Computed values

DFT-LDA run on Sb₆STe₈ in No. 12, 2D form, layer count 2 finished: theoretical band gap = 0.44 eV